Computed values

- amorphous SiO2 with 4.1 OH per nm², reaction [C2H3O2]* + RuCp2 → C5H5* + [C2H3O2]Ru(C5H5) (RuCp2 = bis(cyclopentadienyl)ruthenium) at a full inhibitor layer of acetic acid (bound by AcOH + OH* → C2H3O2* + H2O; 3.4 per nm²), less one molecule per cell,, 1.45 nm² cell: rev-vdW-DF2//r²SCAN+rVV10 (remark: not checked against measurements; from a constrained structure, not a true saddle; one patch of a glass that a learned potential made; the slab has a lower form) transition-state energy (relative to the separated reactants) 2.31 eV, activation barrier (from the adsorbed state) 2.87 eV